Simulation summary

Task: estimate the PET-MAD-S 1.6 (machine-learned potential) result for monoclinic Zn$_3$STe$_2$ (Cm).
Answer: shear modulus (Hill average) 26.14 GPa, Young's modulus (Hill average) 67.52 GPa, Poisson's ratio (Hill average) 0.291, longitudinal speed of sound in a polycrystal 4.099 km/s, transverse speed of sound in a polycrystal 2.224 km/s and elastic Debye temperature 251.6 K

Task: estimate the EAM (force field) result for tetragonal CoNi$_2$Fe (P4/mmm).
Answer: shear modulus (Hill average) 63.56 GPa, Young's modulus (Hill average) 168.4 GPa, highest zone-centre vibration of the computed cell 310.8 cm⁻¹, energy of mixing from Ni3Fe and Co3Fe in the Pm-3m structure 0.562 meV/atom, Poisson's ratio (Hill average) 0.325 and longitudinal speed of sound in a polycrystal 5.326 km/s

Task: estimate the MACE-MPA-0 (machine-learned potential) result for rhombohedral Li$_4$TaNb$_3$O$_{12}$ (R3).
Answer: shear modulus (Hill average) 56.68 GPa, Young's modulus (Hill average) 143.1 GPa, highest zone-centre vibration of the computed cell 867.3 cm⁻¹, energy of mixing from LiNbO3 and LiTaO3 in the R3c structure -4.057 meV/atom, Poisson's ratio (Hill average) 0.262 and longitudinal speed of sound in a polycrystal 5.874 km/s

Q: What does PBEsol give for Li3Cl2Br (I4/mmm)?
A: The shear modulus (Hill average) is 21.99 GPa, the Young's modulus (Hill average) is 54.11 GPa, the elastic constant C11 is 63.28 GPa, the elastic constant C12 is 17.72 GPa, the elastic constant C13 is 19.32 GPa and the elastic constant C33 is 62.11 GPa.

Q: What does MACE-MPA-0 (machine-learned potential) give for orthorhombic Ta$_3$WMo$_2$ (Amm2)?
A: The shear modulus (Hill average) is 86.72 GPa, the Young's modulus (Hill average) is 236.1 GPa and the Poisson's ratio (Hill average) is 0.361.

Task: estimate the PET-OMat-S (machine-learned potential) result for trigonal CdMn$_3$Te$_4$ (P$\bar{3}$m1) (remark: not the ground state).
Answer: shear modulus (Hill average) 11.91 GPa, Young's modulus (Hill average) 32.30 GPa, elastic constant C11 57.67 GPa, elastic constant C12 23.37 GPa, elastic constant C13 30.77 GPa and elastic constant C33 50.21 GPa

Task: estimate the MACE-MPA-0 (machine-learned potential) result for orthorhombic NiPt$_3$Pd$_2$Au$_2$ (Fmm2).
Answer: shear modulus (Hill average) 46.03 GPa, Young's modulus (Hill average) 126.9 GPa, highest zone-centre vibration of the computed cell 191.6 cm⁻¹ and energy of mixing from Pt2PdAu and Ni2PdAu in the Pmm2 structure -7.881 meV/atom

Task: estimate the PET-OMAD-S (machine-learned potential) result for tetragonal Nb$_4$CN$_2$ (I4/mmm).
Answer: shear modulus (Hill average) 119.5 GPa, Young's modulus (Hill average) 309.6 GPa, elastic constant C11 547.2 GPa, elastic constant C12 115.9 GPa, elastic constant C13 141.9 GPa and elastic constant C33 388.2 GPa